Simulation summary

| crystal | space group | case | method | remark | result |
|---|---|---|---|---|---|
| La6In2N | - | (111) film, about 12 Å thick (on the ordered crystal's own axes), with Tl for the outermost In | vdW-DF | - | electron work function 2.21 eV |
| L12 TiPd3 | - | W at the Ti position (W_{Ti}), 1 out of 8 | MS-PBEl | - | density of states within about 0.4 eV of the Fermi energy 0.903 states/eV per atom |
| TaPt2SSe5 | Cm, No. 8 | two-dimensional crystal, layer count 1 | HSE06+D3(BJ) | - | calculated bandgap energy 0.00 eV |
| gadolinium molybdate (Gd2Mo3O12) | P-42_1m, No. 113 | S at the O position (S_{O}) (site 3 of 4), 1 out of 24 | HSE | - | calculated largest gap near E_F 3.813 eV; calculated E_gap (HOMO-LUMO) 3.813 eV; total spin magnetic moment of the cell 28 μ_B; highest spin moment of any atom 6.928 μ_B |
| K2TlFeO4 | I-4, No. 82 | - | r²SCAN | not the ground state | length of lattice vector a 5.971 Å; cell length c 7.734 Å; theoretical density 4.847 g/cm^3; mean nearest-neighbour distance 2.121 Å; mean nearest-neighbour (NN) distance of potassium for a coordination number of 4 2.706 Å |
| SrTl2S2 | R-3m, No. 166 | - | r2SCAN+rVV10 | - | length of lattice vector a 4.222 Å; cell length c 28.20 Å; theoretical density 6.416 g/cm^3; mean nearest-neighbour distance 2.953 Å; mean nearest-neighbour (NN) distance of strontium for a coordination number of 6 2.982 Å |
| Ba4BiI5 | Immm, No. 71 | neutral missing I atom (V_{I}) (6-fold site), 30 atoms per supercell, pure elements as reference | HSE | - | formation enthalpy 3.59 eV |
| Ca4S3 (10-11) surface | R-3m, No. 166 | film 10.2 angstroms in thickness | N12 | doubtful: it includes the strain energy of another functional's geometry | surface formation energy 0.96 J/m2 |